{"compound": "tetragonal Nb2SiN", "space_group": "P4/mmm, No. 123", "system": "+1.5% shear strain between [110] and [001]", "method": "r2SCAN meta-GGA", "mean distance to the nearest neighbour [Å]": 2.390, "shortest distance from Si to its first shell of neighbours [Å]": 2.390, "longest distance from Si to its first shell of neighbours [Å]": 2.430}
{"compound": "AlGaN2", "space_group": "P3m1", "method": "GGA-PBE", "mean electron effective mass [electron masses]": 0.23}
{"compound": "Na3CuO3", "space_group": "P42/mnm", "system": "+0.75% biaxial strain in the (110) plane", "method": "B3LYP", "calculated smallest direct gap [eV]": 3.035}
{"compound": "hexagonal ordered ScGa0.5Al0.5O3", "space_group": "P-6m2, No. 187", "system": "-2.25% uniaxial strain along [1-100], other dimensions held", "method": "r2SCAN meta-GGA", "hole mass (harmonic mean over directions) [m_e]": 1.206, "energy relative to the unstrained cell [meV/atom]": 5.739, "uniaxial stress, positive in tension [GPa]": -7.772}
{"compound": "CuH4CoO4", "space_group": "P-1", "system": "+1.6% uniaxial strain along [100]", "method": "r²SCAN+rVV10", "net magnetic moment [μB per atom]": 0.40}
{"compound": "orthorhombic AgAuCu2", "space_group": "Pmm2, No. 25", "system": "+1% biaxial strain in the (001) plane", "method": "GGA-PBEsol", "longest distance from Ag to its first shell of neighbours [Å]": 2.778, "strain normal to the (001) plane [%]": -1.060}
{"compound": "tetragonal ordered W0.5Mo0.5O3", "space_group": "P4mm, No. 99", "system": "-1.6% biaxial strain in the (001) plane", "method": "GGA-PBEsol", "volume [Å³ per atom]": 13.7}
{"compound": "La5LuO9", "space_group": "P3m1", "method": "GGA-PBE", "mean electron effective mass [electron masses]": 2.06}